Computed values

Crystal & Space group & measured & Method & Result \\
\hline
Ni3V2S6 & R-3 & - & r2SCAN meta-GGA & crystallographic density Dx 4.64 g/cm^3; energy above the convex hull of competing phases 12 meV/atom; cohesive energy 4.54 eV atom⁻¹; density of states at the Fermi level 0.03 per eV per atom \\
YCuSn & P3m1 & - & r2SCAN meta-GGA & crystallographic density Dx 6.92 g/cm^3; energy above the convex hull of competing phases 53 meV/atom; cohesive energy 4.38 eV atom⁻¹; density of states at the Fermi level 0.30 per eV per atom \\
AcF₄Li & No. 88 & - & r2SCAN+rVV10 & crystallographic density Dx 5.93 g/cm^3; energy above the convex hull of competing phases 89 meV/atom; cohesive energy 5.56 eV atom⁻¹ \\
GeH₄ (monogermane) & No. 14 & - & r2SCAN+D4 & crystallographic density Dx 1.91 g/cm^3; energy above the convex hull of competing phases 100 meV/atom \\
AlNb₂Ni₃ & No. 166 & - & r2SCAN meta-GGA & crystallographic density Dx 8.05 g/cm^3; energy above the convex hull of competing phases 4 meV/atom; cohesive energy 5.44 eV atom⁻¹; density of states at the Fermi level 0.86 per eV per atom \\
MnCo3C & Pm-3m & - & DFT (PBE) & crystallographic density Dx 7.69 g/cm^3; energy above the convex hull of competing phases 83 meV/atom; cohesive energy 5.30 eV atom⁻¹; density of states at the Fermi level 0.68 per eV per atom \\
Ca₂I₆Sn & No. 164 & - & r2SCAN+rVV10 & crystallographic density Dx 4.39 g/cm^3; energy above the convex hull of competing phases 1 meV/atom; cohesive energy 3.25 eV atom⁻¹ \\
N₂SrTi & No. 129 & - & r2SCAN meta-GGA & crystallographic density Dx 4.68 g/cm^3; cohesive energy 5.62 eV atom⁻¹ \\
CuLi₂O₄ & No. 12 & - & DFT (PBE) & crystallographic density Dx 3.45 g/cm^3; energy above the convex hull of competing phases 36 meV/atom; cohesive energy 3.77 eV atom⁻¹; density of states at the Fermi level 0.20 per eV per atom \\
PbPdPt₇Re & No. 139 & - & r2SCAN meta-GGA & crystallographic density Dx 19.54 g/cm^3; energy above the convex hull of competing phases 34 meV/atom; cohesive energy 5.53 eV atom⁻¹; density of states at the Fermi level 0.71 per eV per atom \\
rhombohedral elemental bismuth & No. 166 & density = 9.8 g/cm³ (A7, 293 K), cohesive energy = 207 kJ/mol (atomisation energy) & DFT (PBE) & crystallographic density Dx 9.40 g/cm^3; energy above the convex hull of competing phases 0 meV/atom; cohesive energy 2.53 eV atom⁻¹; density of states at the Fermi level 0.11 per eV per atom \\
CaNSr & No. 160 & - & r2SCAN+rVV10 & crystallographic density Dx 2.98 g/cm^3; energy above the convex hull of competing phases 19 meV/atom; cohesive energy 3.79 eV atom⁻¹; density of states at the Fermi level 0.28 per eV per atom \\
NaNi₂O₄ & No. 166 & - & r2SCAN meta-GGA & crystallographic density Dx 4.44 g/cm^3; energy above the convex hull of competing phases 10 meV/atom; cohesive energy 4.35 eV atom⁻¹ \\
As₃GeMn₂ & No. 9 & - & r2SCAN meta-GGA & crystallographic density Dx 4.75 g/cm^3; energy above the convex hull of competing phases 146 meV/atom; cohesive energy 3.33 eV atom⁻¹; density of states at the Fermi level 0.25 per eV per atom \\
CdCs₂EuSb₂ & No. 26 & - & r2SCAN+rVV10 & crystallographic density Dx 5.92 g/cm^3; energy above the convex hull of competing phases 20 meV/atom; cohesive energy 2.56 eV atom⁻¹; density of states at the Fermi level 0.09 per eV per atom \\
Nb₃O₆V & No. 148 & - & DFT (PBE) & crystallographic density Dx 5.44 g/cm^3; energy above the convex hull of competing phases 2 meV/atom; cohesive energy 6.83 eV atom⁻¹; density of states at the Fermi level 0.42 per eV per atom \\
NdPS & No. 62 & - & r2SCAN meta-GGA & crystallographic density Dx 5.20 g/cm^3; energy above the convex hull of competing phases -61 meV/atom \\
O₂PbTl₂ & No. 63 & - & r2SCAN+rVV10 & crystallographic density Dx 9.65 g/cm^3; energy above the convex hull of competing phases 15 meV/atom; cohesive energy 3.60 eV atom⁻¹ \\
MoO3-II & P21/m & MoO3 (orthorhombic, Pnma): density = 4.692 g/cm³ & r2SCAN+D4 & crystallographic density Dx 4.76 g/cm^3; energy above the convex hull of competing phases 26 meV/atom \\
LaLu2Pt2 & Pnma & - & DFT (PBEsol) & crystallographic density Dx 12.14 g/cm^3; density of states at the Fermi level 0.73 per eV per atom \\
Cr₂Mn₃S₈ & No. 44 & - & r2SCAN meta-GGA & crystallographic density Dx 3.55 g/cm^3; energy above the convex hull of competing phases 20 meV/atom; cohesive energy 4.04 eV atom⁻¹; density of states at the Fermi level 0.02 per eV per atom \\
Br₆Cs₂LiSc & No. 225 & - & r2SCAN+rVV10 & crystallographic density Dx 4.27 g/cm^3; energy above the convex hull of competing phases -12 meV/atom; cohesive energy 3.65 eV atom⁻¹ \\
AsCsSn & No. 186 & - & optB86b-vdW & crystallographic density Dx 5.08 g/cm^3; energy above the convex hull of competing phases -19 meV/atom \\
CoO₂Rb & No. 122 & CoO2Rb (orthorhombic, Pbca): density = 4.46 g/cm³ (powder, directly measured, not X-ray density) & r2SCAN+U & crystallographic density Dx 4.37 g/cm^3; energy above the convex hull of competing phases 20 meV/atom \\
Ga₁₂PtY₄ & No. 229 & - & DFT (PBE) & crystallographic density Dx 7.12 g/cm^3; energy above the convex hull of competing phases -25 meV/atom; cohesive energy 3.79 eV atom⁻¹; density of states at the Fermi level 0.19 per eV per atom \\
RbBe2CN3 & Cmcm & - & r2SCAN+rVV10 & crystallographic density Dx 2.63 g/cm^3; cohesive energy 5.22 eV atom⁻¹ \\
RbTe₂Ti & No. 160 & - & r2SCAN+rVV10 & crystallographic density Dx 5.31 g/cm^3; cohesive energy 3.65 eV atom⁻¹ \\
Cs3PO3S & P21/m & - & r2SCAN meta-GGA & crystallographic density Dx 4.01 g/cm^3; energy above the convex hull of competing phases 33 meV/atom; cohesive energy 4.19 eV atom⁻¹ \\
LiAgS & P42/ncm & - & DFT (PBEsol) & crystallographic density Dx 4.45 g/cm^3 \\
NbO₄Pu & No. 15 & density = 8.29 g/cm³ (monoclinic) & r2SCAN meta-GGA & crystallographic density Dx 8.45 g/cm^3; energy above the convex hull of competing phases -81 meV/atom; cohesive energy 6.77 eV atom⁻¹ \\
Hf₅NiOs₄ & No. 63 & - & r2SCAN meta-GGA & crystallographic density Dx 16.76 g/cm^3; energy above the convex hull of competing phases 30 meV/atom; cohesive energy 7.58 eV atom⁻¹; density of states at the Fermi level 0.20 per eV per atom \\
CoGe₂Mn & No. 31 & - & DFT (PBE) & crystallographic density Dx 7.63 g/cm^3; energy above the convex hull of competing phases 67 meV/atom; cohesive energy 4.19 eV atom⁻¹; density of states at the Fermi level 0.51 per eV per atom \\